MgBeS₂ [#122] was studied in DFT (r2SCAN), where its wavenumber ν̃ of the most intense IR line equals 520 cm^-1, its band strength A of the most intense IR absorption equals 657 km/mol, its sum of infrared (IR) band intensities equals 2108 km/mol and its maximum polar LO phonon wavenumber equals 590 cm^-1.
Within DFT (r2SCAN), melilite-type Sr₂ZnGe₂OS₆ is found to have a wavenumber ν̃ of the most intense IR line of 686 cm^-1, a band strength A of the most intense IR absorption of 1022 km/mol, a sum of infrared (IR) band intensities of 4473 km/mol and a maximum polar LO phonon wavenumber of 703 cm^-1.
Within r²SCAN+rVV10 and r²SCAN, MgCd₂Te₃ [#9] is found to have a wavenumber ν̃ of the most intense IR line of 248 cm^-1, a band strength A of the most intense IR absorption of 187 km/mol, a sum of infrared (IR) band intensities of 995 km/mol and a maximum polar LO phonon wavenumber of 266 cm^-1.
ZnAlPSe [#160] was studied in DFT (r2SCAN), where its wavenumber ν̃ of the most intense IR line equals 437 cm^-1, its band strength A of the most intense IR absorption equals 737 km/mol, its sum of infrared (IR) band intensities equals 1390 km/mol and its maximum polar LO phonon wavenumber equals 473 cm^-1.
LiMoO₂ [#166] was studied in r²SCAN+U and HSE06, where its wavenumber ν̃ of the most intense IR line equals 422 cm^-1, its band strength A of the most intense IR absorption equals 1573 km/mol, its sum of infrared (IR) band intensities equals 2663 km/mol and its maximum polar LO phonon wavenumber equals 651 cm^-1.
Within r²SCAN+rVV10 and r²SCAN, Cd₄Te₃S [#31] is found to have a wavenumber ν̃ of the most intense IR line of 258 cm^-1, a band strength A of the most intense IR absorption of 234 km/mol, a sum of infrared (IR) band intensities of 1446 km/mol and a maximum polar LO phonon wavenumber of 279 cm^-1.